First-principles data

amorphous Si63B19P10La8 oxide / r²SCAN+rVV10 (remark: a learned potential made the glass) / harmonic heat capacity (100 K) 0.257 J/(g K) / harmonic heat capacity (150 K) 0.386 J/(g K) / harmonic heat capacity (200 K) 0.496 J/(g K) / harmonic heat capacity (250 K) 0.588 J/(g K) / harmonic heat capacity (300 K) 0.666 J/(g K) / harmonic heat capacity (400 K) 0.788 J/(g K)